We ran r2SCAN on Pb at the Dy position in cubic Dy2O3 (on the 8a site with 6 O neighbours at a mean 2.28 Å) and found that its distance from the Pb atom to its nearest neighbour, O (charge +1) is 2.21 Å, its displacement of the Pb atom from the lattice site (charge +1) is 0.00 Å, its distance from the Pb atom to its nearest neighbour, O (charge -2) is 2.52 Å and its displacement of the Pb atom from the lattice site (charge -2) is 0.30 Å.